DFT results

We ran scalar-relativistic Hartree-Fock on an isolated system of one neutral copper atom and one neutral lanthanum atom (lowest electronic state found, head-on collision, by centre-of-mass energy) (remark: not checked against measurements) and found that its distance of closest approach (at 3000 eV) is 0.4595 Å.